Calculated properties

We ran RPBE on r2SCAN geometries on Na in an interstitial position (Na_i) in WN (Pm-3m) (remark: not checked against measurements) and found that its solution energy of Na relative to bulk Na is 1.23 eV.

When the homogeneous gas reaction in which SiHF3 and SiH4 swap ligands to yield SiH2F2 and SiH3F is calculated with ωB97M-V//ωB97X-D3(BJ) (remark: not checked against measurements), the enthalpy of reaction at 298 K is 35.6 kJ/mol, the Gibbs free energy change for the reaction at 100 °C and 1 bar is 28.8 kJ/mol, the Gibbs free energy change for the reaction at 200 °C and 1 bar is 27.1 kJ/mol, the Gibbs free energy change for the reaction at 300 °C and 1 bar is 25.5 kJ/mol and the Gibbs free energy change for the reaction at 400 °C and 1 bar is 23.8 kJ/mol.